DFT results

According to r2SCAN, Mg17PdGa11 (Cm) has a plasma frequency of 3.59 eV, a rms Fermi velocity of 5.22 ×10⁵ m/s, a resistivity times mean free path of 21.5 ×10⁻¹⁶ Ω m², a lowest plasma frequency of 3.47 eV, a highest plasma frequency of 3.74 eV and a resistivity times mean free path along best axis of 20.0 ×10⁻¹⁶ Ω m².